Within PBEsol, a 2D slab of ordered MoS1.5Se0.5 is found to have an a-axis length of 3.171 Å, a unit cell dimension b of 5.487 Å, an average nearest-neighbour interatomic distance of 2.409 Å and an out-of-plane distance between the outermost atoms of 3.271 Å.
intermetallic AgCuIn [Cm] (ε_biax = +1% in the (001) plane) was studied in r²SCAN, where its atomic volume equals 17 Å³/atom.
intermetallic LiMgAgSn [F-43m] was studied in WC, where its atomic volume equals 19 Å³/atom.
BGa2In3N6 [P3m1] was studied in GFN1-xTB (tight binding), where its lowest optical-branch frequency at the BZ center (negative for an imaginary mode) equals -256.9 cm⁻¹.